First-principles data

PW91 predicts that Li4TeO5 (P-1) (-4.5% biaxial strain in the (010) plane) has an electron effective mass of 0.72 m_e. optB86b-vdW predicts that In3AlGa2P6 (P31m) (-2% biaxial strain in the (0001) plane) (remark: doubtful) has an electron effective mass of 0.12 m_e. GGA-PBE gives ordered Ba0.5Sr0.5HfO3 (P4/mmm) (+2% uniaxial strain along [110]) an electron effective mass of 0.49 m_e. r²SCAN predicts that Ba3HfTi2O9 (P-3m1) has an electron effective mass of 0.70 m_e. LDA gives In2Al3As5 (R3m) an electron effective mass of 0.05 m_e. LDA predicts that HfPtS4 (P2/m) (-3.6% biaxial strain in the (100) plane) (remark: doubtful) has an electron effective mass of 0.63 m_e. r²SCAN predicts that BaAl2TiO6 (P4/mmm) (on the lattice of BaAl2HfO6) has an electron effective mass of 1.06 m_e. GGA-PBEsol predicts that TaVO5 (Pnma) (-2.4% biaxial strain in the (001) plane) has an electron effective mass of 0.71 m_e. LDA gives AlB3P4 (P-43m) (+4.5% uniaxial strain along [111], other dimensions held) an electron effective mass of 0.39 m_e. GGA-PBEsol gives MgCdHgTe3 (P3m1) an electron effective mass of 0.03 m_e. GGA-PBEsol gives InGaAlP3 (Cm) (remark: doubtful) an electron effective mass of 0.35 m_e. PBE+D3(BJ) predicts that ordered Cd0.5Zn0.5SnO3 (R3) (+2.25% uniaxial strain along [0001]) has an electron effective mass of 0.18 m_e.